Computed values

HSE06//r2SCAN+rVV10 predicts that the reaction OH(surface) + HBr(g) → Br(surface) + H2O(g) on hydroxylated tetragonal SrTiO3(001) surface with SrO termination in reconstructed form, carrying OH that bridge two Sr and lattice OH, after 6.6 OH per nm² were exchanged for Br (lateral cell area of 1.21 nm²) (remark: not checked against measurements; a rebuilt layer, which a real surface needn't reach) has a coverage-averaged reaction energy, 0 → this coverage of -0.74 eV and a mean differential reaction energy over the coverage step from 5.0 per nm² to this coverage of -0.37 eV.
rev-vdW-DF2//r2SCAN+rVV10 predicts that the reaction Cl(surface) + HF(g) → F(surface) + HCl(g) on mixed Cl/F-terminated Ge(100)-(2×1), made from the one-Cl-per-dimer-atom surface by replacing 0.8 Cl per nm² with F (lateral cell area of 1.28 nm²) (remark: r2SCAN+rVV10 missed its lab check on metals) has a coverage-averaged reaction energy, 0 → this coverage of 0.39 eV.
RPBE//r2SCAN+rVV10 predicts that the reaction HF(g) → HF(surface, split or whole) on GaN (0001) face bearing NH3 on one in four first-layer Ga atoms and NH2 on all the others, once it has adsorbed 1.0 HF/nm² (lateral cell area of 1.05 nm²) (remark: not checked against measurements; the polar slab has an unscreened field) has a coverage-averaged reaction energy, 0 → this coverage of -1.55 eV.
RPBE//r2SCAN+rVV10 gives the reaction H2O(g) → O(surface) + H2(g) on O-covered (5.1 per nm²) rearranged C54-TiSi2(001), starting from the bare surface (lateral cell area of 1.57 nm²) (remark: not checked against measurements; a rebuilt layer, which a real surface needn't reach) a coverage-averaged reaction energy, 0 → this coverage of -1.18 eV.
rev-vdW-DF2//r2SCAN+rVV10 predicts that the reaction N(g) → N(surface) on initially clean Ag(111) after adsorption of 10.4 N atoms per nm² (lateral cell area of 0.86 nm²) (remark: r2SCAN+rVV10 missed its lab check; a rebuilt layer, which a real surface needn't reach) has a coverage-averaged reaction energy, 0 → this coverage of -2.62 eV.
RPBE//r2SCAN+rVV10 gives the reaction 1/2 S2(g) → S(surface) on initially bare W(110), after adsorbing 14.2 S per nm² (0.85 nm² cell) (remark: r2SCAN+rVV10 missed its lab check; a rebuilt layer, which a real surface needn't reach) a coverage-averaged reaction energy, 0 → this coverage of -2.05 eV and a mean differential reaction energy over the coverage step from 10.6 per nm² to this coverage of -0.40 eV.
RPBE//r2SCAN+rVV10 gives the reaction 1/2 Br2(g) → Br(surface) on initially clean Rh(111) after adsorption of 16.1 Br atoms per nm² (lateral cell area of 0.75 nm²) (remark: r2SCAN+rVV10 missed its lab check; a rebuilt layer, which a real surface needn't reach; r2SCAN+rVV10's magnetism here may be an artefact) a coverage-averaged reaction energy, 0 → this coverage of -0.57 eV and a mean differential reaction energy over the coverage step from 12.1 per nm² to this coverage of -0.19 eV.
rev-vdW-DF2//r2SCAN+rVV10 gives the reaction HF(g) → HF(surface, split or whole) on fluorinated rutile GeO2(110) surface (5.6 terminal and 5.6 bridging F per nm²) after adsorption of 0.9 HF per nm² (lateral cell area of 1.07 nm²) (remark: not checked against measurements; sensitive to the slab's thickness) a coverage-averaged reaction energy, 0 → this coverage of -0.26 eV.
HSE06//r2SCAN+rVV10 gives the reaction HF(g) → HF(surface, split or whole) on Si(111), with one H on each top Si atom, after adsorbing 5.2 HF per nm² (1.15 nm² cell) (remark: r2SCAN+rVV10 missed its lab check on metals; a rebuilt layer, which a real surface needn't reach) a mean differential reaction energy over the coverage step from 3.5 per nm² to this coverage of -0.89 eV.
rev-vdW-DF2//r2SCAN+rVV10 predicts that the reaction S(g) → S(surface) on initially bare Ru(10-10), after adsorbing 13.1 S per nm² (0.92 nm² cell) (remark: r2SCAN+rVV10 missed its lab check; a rebuilt layer, which a real surface needn't reach; r2SCAN+rVV10's magnetism here may be an artefact) has a coverage-averaged reaction energy, 0 → this coverage of -4.86 eV.